Formula, Case, Functional, Remark, Energetically favored charge state across the whole bandgap of monolayer (ML) MoS2 [e]
an O vacancy near the interface of amorphous Al2O3 on monolayer MoS2, "4.4 Å into the amorphous Al2O3 from interface 1, at a site bonded to 3 Al", TASK, one site in one model; shallow levels aren't counted; includes a wider rearrangement of the stack; a lower structure may be missing, 2